Computed values

With MS1, we obtain for Zr2TaRh (P4/mmm) a cell volume per atom of 19 Å^3/atom.